DFT results

- single S vacancy in suspended monolayer 2H-MoS2 subjected to 2% equibiaxial tension: r2SCAN+rVV10 stable charge state at midgap Fermi level 0.00 e